Computed values

With r²SCAN, we obtain for LiBaPt (P4/nmm) a formation energy of -0.63 eV/atom.

Calculations on a (112) slab of MoPt2-type VPt<sub>2</sub> (Immm) with PBE yield a surface energy of 2.25 J/m2.

Calculations on La<sub>2</sub>Pt<sub>2</sub>Cd (P4/mbm) with PBE yield a formation energy of -0.99 eV/atom.

Calculations on BaRh<sub>2</sub>Sb<sub>2</sub> (I4/mmm) with r2SCAN+rVV10 yield a net magnetic moment of 0.00 μB/atom.

Calculations on ordered Cs<sub>0.5</sub>Na<sub>0.5</sub>Pd<sub>2</sub>As<sub>2</sub> (Amm2) with r²SCAN yield a volume of 23.7 Å³/atom.

With r²SCAN, we obtain for CoP2 (P21/c) a density of 5.17 g/cm³, an energy above competing phases of -10 meV/atom and a cohesive energy of 4.35 eV/atom. In the lab, it shows a density of 5.08 g/cm³ (monoclinic, 300 K).

Calculations on ThUPt3Au (P-4m2) with r²SCAN yield a density of 16.52 g/cm³, an energy above competing phases of 15 meV/atom, a cohesive energy of 6.32 eV/atom and a states at Fermi level of 0.50 per eV per atom.

Calculations on 2 nm of TiN with Σ5(210) boundaries lined with Al and P with PBE with saddles yield a log10 of the lifetime in hours of 4.45, a solution energy of copper of 1.06 eV, a migration barrier of copper of 0.828 eV and a boundary energy of -0.809 J/m².